{"compound": "MgO(100) on top of KDyS₂(101̄4)", "method": "r2SCAN+rVV10 with HSE06 band edges", "remark": "4f levels left out", "ΔEv (MgO relative to KDyS₂) [eV]": -0.590, "ΔEc (MgO relative to KDyS₂) [eV]": 2.94}
{"compound": "RbTbSe₂(0001) on top of hexagonal MoTe₂(0001), fit 2", "method": "r2SCAN+rVV10 with HSE06 band edges", "remark": "4f levels left out", "ΔEv (RbTbSe₂ relative to MoTe₂) [eV]": 0.834, "ΔEc (RbTbSe₂ relative to MoTe₂) [eV]": 2.16}